First-principles data

A dilute S solute in CoB (space group Pnma) was studied in DFT-r2SCAN (remark: it replaces B; with a chemical potential of -0.57 eV for the replaced atom), where its heat of solution with respect to the pure elemental solute equals 2.53 eV.
Ag as a dilute alloying solute in VCr₂C (space group Cmcm) was studied in DFT-r2SCAN (remark: it replaces V; with a chemical potential of -1.2 eV for the replaced atom), where its heat of solution with respect to the pure elemental solute equals 2.15 eV.
Within DFT-r2SCAN, As as a dilute alloying solute in orthorhombic Co₂Si (remark: it replaces Si; with a chemical potential of -0.96 eV for the replaced atom) is found to have a heat of solution with respect to the pure elemental solute of 0.14 eV.
Within DFT-r2SCAN, dilute oxygen on the nitrogen site in MgZr₅N₆ (space group C2/m) (remark: with a chemical potential of -2.79 eV for the replaced atom) is found to have a heat of solution with respect to the pure elemental solute of -4.60 eV.
Within DFT-r2SCAN, Cu as a dilute alloying solute in Mo₆SbS₈ (space group R3̄) (remark: it replaces Sb; with a chemical potential of -0.11 eV for the replaced atom) is found to have a heat of solution with respect to the pure elemental solute of -0.34 eV.
Si as a dilute alloying solute in V₃CP (space group Cmcm) was studied in DFT-r2SCAN (remark: it replaces P; with a chemical potential of -1.99 eV for the replaced atom), where its heat of solution with respect to the pure elemental solute equals -1.11 eV.
Within DFT-r2SCAN, dilute boron on the silicon site in Nb₅Si₃ (space group P6₃/mcm) (remark: with a chemical potential of -1.37 eV for the replaced atom) is found to have a heat of solution with respect to the pure elemental solute of -0.31 eV.
Ni as a dilute alloying solute in hexagonal Fe₃Sn was studied in DFT-r2SCAN (remark: it replaces Fe; with a chemical potential of 0.0 eV for the replaced atom), where its heat of solution with respect to the pure elemental solute equals -0.17 eV.
Within r2SCAN+rVV10, a dilute Al solute in Bi3Te2S (space group P-3m1) (remark: it replaces Bi; with a chemical potential of 0.0 eV for the replaced atom) is found to have a heat of solution with respect to the pure elemental solute of -0.97 eV.
A dilute Cu solute in TiVMn2 (space group P4/mmm) was studied in DFT-r2SCAN (remark: it replaces Ti; with a chemical potential of -0.21 eV for the replaced atom), where its heat of solution with respect to the pure elemental solute equals 0.37 eV.
Mg as a dilute alloying solute in full-Heusler Co₂MnSi was studied in DFT-r2SCAN (remark: it replaces Mn; with a chemical potential of -1.0 eV for the replaced atom), where its heat of solution with respect to the pure elemental solute equals 0.25 eV.
Within DFT-r2SCAN, In as a dilute alloying solute in MnGaGe (space group P4/nmm) (remark: it replaces Ga; with a chemical potential of -0.16 eV for the replaced atom) is found to have a heat of solution with respect to the pure elemental solute of 0.19 eV.
Within DFT-r2SCAN, a dilute Ta solute on Ru's site in RuO2 (space group P42/mnm) (remark: with a chemical potential of -1.38 eV for the replaced atom) is found to have a heat of solution with respect to the pure elemental solute of -7.47 eV.
Within DFT-r2SCAN, a dilute S solute in ScMnGe (space group P-62m) (remark: it replaces Ge; with a chemical potential of -1.44 eV for the replaced atom) is found to have a heat of solution with respect to the pure elemental solute of -2.24 eV.
Cu as a dilute alloying solute in Ni₃N (space group P6₃22) was studied in DFT-r2SCAN (remark: it replaces Ni; with a chemical potential of 0.0 eV for the replaced atom), where its heat of solution with respect to the pure elemental solute equals 0.39 eV.
Within DFT-r2SCAN, a dilute Cu solute in CaPd2P2 (space group I4/mmm) (remark: it replaces Pd; with a chemical potential of -0.71 eV for the replaced atom) is found to have a heat of solution with respect to the pure elemental solute of -0.09 eV.